| Crystal | Space group | System | Method | Remark | Computed E_gap [eV] | measured |
|---|---|---|---|---|---|---|
| Y5P4S(100) | I4/m, tetragonal | 8.8 Å thick | LDA | - | 0.00 | - |
| Al4CuNi | P-3m1, trigonal | - | HSE03 | - | 0.00 | - |
| Al2SrBa(110) | Cmcm, orthorhombic | 8.8 Å thick | rev-vdW-DF2 | - | 0.00 | - |
| SnO2 | P-3m1, trigonal | - | HSE06@PBE | - | 3.54 | SnO2 (P42/mnm): band gap = 3.47 eV (298 K) |
| Al3NiNb2 | P63/mmc, hexagonal | - | PBEsol | - | 0.00 | - |
| Bi4SeTe5(010) | C2/m, monoclinic | 4.3 Å thick | HSE06 | - | 0.69 | - |
| Ba2SiGeN4 | I-4, tetragonal | - | HSE06 | - | 3.57 | - |
| BiSnInMg(110) | P4mm, tetragonal | 12.2 Å thick | HSE06 | - | 0.00 | - |
| AgKF6(11-20) | R-3m, rhombohedral | 11.5 Å thick | PBEsol | - | 1.30 | - |
| LaRh4Sn6 | I-42m | (001) surface, 9.6 Å film | HSEsol | - | 0.00 | - |
| SrCoNiP2 | I-4m2 | (100) surface, 5.7 Å film | HSEsol | - | 0.00 | - |
| BeCN2(100) | I-4m2, tetragonal | 5.9 Å thick | WC | - | 4.14 | - |
| Ga8Ni6Mg(10-11) | R-3, rhombohedral | 11.2 Å thick | HSE06 | - | 0.00 | - |
| AlMn2Si(110) | P4/mmm, tetragonal | 6.1 Å thick | r2SCAN | - | 0.00 | - |
| Bi3In2Au6Sb | Pm, monoclinic | - | r2SCAN | - | 0.00 | - |
| Mo2Ta2C3(010) | C2/m, monoclinic | 4.6 Å thick | AM05 | - | 0.00 | - |
| rock-salt GaN | Fm-3m | (110) surface, 10.5 Å film | WC | - | 0.00 | bulk GaN (hexagonal, P63mc): band gap = 3.5 eV (0 K) |
| Sc7Y3(100) | C2/m, monoclinic | 8.3 Å thick | r2SCAN | - | 0.00 | - |
| Ag12InAu3 | Fmm2 | - | HSE06 | - | 0.00 | - |
| WUC2(100) | Pnma, orthorhombic | 11.2 Å thick | HSE06 | - | 0.00 | - |
| FeO | Fm-3m | - | HSEsol | doubtful: the run may have ended in a false, metastable or unconverged electronic or spin state | 0.00 | - |
| SnPtGe | F-43m | (110) surface, 8.8 Å film | HISS | - | 0.00 | - |
| Cd2MgSe3 | P-3m1, trigonal | - | HSEsol | - | 0.90 | - |
| Pd2MgSb(110) | Fm-3m, cubic | 11.4 Å thick | HSE06 | - | 0.00 | - |